First-principles data

| Formula | Symmetry | System | Method | Band gap of the bands used, in HSE06 with spin-orbit coupling [eV] |
|---|---|---|---|---|
| AgAlGeSe4 | #82 | temperature: 600, bands: hse06, carriers: holes, doping: 19 | r²SCAN's bands fitted to HSE06's (with spin-orbit coupling) | 2.37 |